Computed values

[r²SCAN] V_O + 2 F near the a-HfO2/a-SiO2 interface, 1.5 Å into the a-SiO2 from interface 1 (remark: one site in one model; not checked against measurements): binding energy (positive if bound) relative to 2 separate atoms of interstitial F 4.8 Å into the amorphous SiO2 (Fermi level at the VBM of amorphous HfO2) = 5.44 eV, binding energy (positive if bound) relative to 2 separate atoms of interstitial F 4.8 Å into the amorphous SiO2 (Fermi level at mid-gap of amorphous HfO2) = 5.44 eV, binding energy (positive if bound) relative to 2 separate atoms of interstitial F 4.8 Å into the amorphous SiO2 (Fermi level at the CBM of amorphous HfO2) = 1.83 eV